Computed values

| Formula | Case | Functional | Remark | Result |
|---|---|---|---|---|
| reaction Mo(CH2CHCH2)Cp(CO)2* → Mo(CH2CHCH)Cp(CO)2* + H* on Mo(110) precovered with 1.1 (Cp) per nm² | 1.75 nm² of surface per periodic cell | rev-vdW-DF2 | this method missed its lab check on clean surfaces' barriers | transition-state energy referenced to the vapour-phase reactant -4.54 eV; transition-state energy relative to that on the clean surface, both referenced to the gas phase -0.16 eV |
| reaction Rh(acac)(cod)* → Rh(CH3C(O)CHC(CH2)O)(cod)* + H* on Rh(111) precovered with 10.2 Si per nm² | 1.57 nm² cell, acac: acetylacetonate, cod: 1,5-cyclooctadiene | RPBE//rev-vdW-DF2 | the barrier may be far too high, as the path may not begin at the reactant's lowest pose; only an estimate, as no saddle converged | transition-state energy referenced to the vapour-phase reactant 0.10 eV |
| the reaction SiCl3OC(CH3)(CHC(CH3)(O))* → SiCl2OC(CH3)(CHC(CH3)(O))* + Cl* on Si-terminated IrSi(011) (axes b < a < c) | - | RPBE//rev-vdW-DF2 | - | transition-state energy referenced to the vapour-phase reactant 0.50 eV |
| elementary step SiH3Cl* → SiH2Cl* + H* on the Si termination of tetragonal MoSi2(112) at 12.1 nm⁻² O precoverage | 1.24 nm² of surface per periodic cell | r2SCAN+rVV10//rev-vdW-DF2 | the same calculation in rev-vdW-DF2 missed its lab check on clean surfaces' barriers; the layer has a lower arrangement that the search missed; the surface itself rearranges; may include a further rebuilding of the surface | transition-state energy referenced to the vapour-phase reactant 0.97 eV |